DFT results

1. CoNi4Al3 (Cmmm): SOGGA11 (remark: doubtful: it includes the strain energy of another functional's geometry) formation energy referenced to the Cmmm phases of Co5Al3 and Ni5Al3 19.31 meV/atom